crystal; space group; functional; computed electronic band gap [eV]
LiNiUSe3; P2_1/m, No. 11; hybrid DFT (HSE06); 1.10
CsMgCl3·6H2O; C2/c, No. 15; hybrid DFT (HSE06); 6.40